When LaRh5SbP2 in P4/mmm is calculated with DFT-r2SCAN, the bare plasma frequency ωpl is 3.93 eV, the Fermi velocity vF (rms) is 5.97 ×10⁵ m/s, the resistivity–mean free path product (ρλ) is 19.7 ×10⁻¹⁶ Ω m², the lowest plasma frequency ωp is 3.12 eV, the largest principal value of ωp is 5.17 eV and the resistivity × MFP along the best axis is 11.9 ×10⁻¹⁶ Ω m². We ran DFT-r2SCAN on ZnCu7Si2 in I4/mmm, tetragonal and found that its bare plasma frequency ωpl is 6.91 eV, its Fermi velocity vF (rms) is 9.79 ×10⁵ m/s, its resistivity–mean free path product (ρλ) is 10.3 ×10⁻¹⁶ Ω m², its lowest plasma frequency ωp is 4.90 eV, its largest principal value of ωp is 7.72 eV and its resistivity × MFP along the best axis is 8.17 ×10⁻¹⁶ Ω m². We ran DFT-r2SCAN on Zn5Au5Y2 in Pmmm, orthorhombic and found that its bare plasma frequency ωpl is 4.79 eV, its Fermi velocity vF (rms) is 6.02 ×10⁵ m/s, its resistivity–mean free path product (ρλ) is 14.9 ×10⁻¹⁶ Ω m², its lowest plasma frequency ωp is 3.98 eV, its largest principal value of ωp is 5.88 eV and its resistivity × MFP along the best axis is 11.1 ×10⁻¹⁶ Ω m². When SnPdAs2 in C2/m, monoclinic is calculated with DFT-r2SCAN, the bare plasma frequency ωpl is 5.34 eV, the Fermi velocity vF (rms) is 8.59 ×10⁵ m/s, the resistivity–mean free path product (ρλ) is 16.0 ×10⁻¹⁶ Ω m², the lowest plasma frequency ωp is 3.59 eV, the largest principal value of ωp is 6.12 eV and the resistivity × MFP along the best axis is 12.6 ×10⁻¹⁶ Ω m².